First-principles data

Formula & System & Functional & Remark & Result \\
\hline
CH$_{3}$OH* → CH$_{2}$OH* + H* on Ru(0001) precovered with 5.9 O/nm² & 1.02 nm² cell & harmonic transition-state theory on RPBE//rev-vdW-DF2 & the barrier may be too high, as the path starts above the reactants' lowest state & log₁₀ of the forward rate constant k$_{f}$ (s⁻¹) at 200 °C 0.8; log₁₀ of the forward rate constant k$_{f}$ (s⁻¹) at 300 °C 2.8; log₁₀ of the forward rate constant k$_{f}$ (s⁻¹) at 400 °C 4.2; log10 of the site-normalized backward rate constant in s⁻¹ at unit coverages, 300 °C 8.7 \\
dissociation step N$_{2}$H$_{4}$(ad) → 2 NH$_{2}$(ad) on Rh(211) initially covered with 1.7 × 10¹⁴ acac per cm² & 1.78 nm² cell, acac: acetylacetonate & harmonic transition-state theory on optB88-vdW//rev-vdW-DF2 & the same calculation in rev-vdW-DF2 missed its lab check on clean surfaces' barriers & log₁₀ of the forward rate constant k$_{f}$ (s⁻¹) at 200 °C 10.7; log₁₀ of the forward rate constant k$_{f}$ (s⁻¹) at 300 °C 11.4; log₁₀ of the forward rate constant k$_{f}$ (s⁻¹) at 400 °C 11.8; log10 of the site-normalized backward rate constant in s⁻¹ at unit coverages, 300 °C -7.3 \\
H elimination from the amidinate complex Ir(Me-amd)(CO)$_{2}$* to Ir(CH$_{3}$NC(CH$_{3}$)NCH$_{2}$)(CO)$_{2}$* + H* on the CH$_{3}$-covered (6.2 per nm²) (111) face of iridium & 1.61 nm² cell, Me-amd: N,N'-dimethylacetamidinate & harmonic transition-state theory on r2SCAN+rVV10//rev-vdW-DF2 & the same calculation in rev-vdW-DF2 missed its lab check on clean surfaces' barriers; may be too fast, as any rise to the separated fragments isn't counted & log₁₀ of the forward rate constant k$_{f}$ (s⁻¹) at 200 °C 6.1; log₁₀ of the forward rate constant k$_{f}$ (s⁻¹) at 300 °C 7.3; log₁₀ of the forward rate constant k$_{f}$ (s⁻¹) at 400 °C 8.1; log10(s$_{r}$) at 300 °C, with s$_{r}$ the reactive sticking coefficient without blocking by the layer 0.0 \\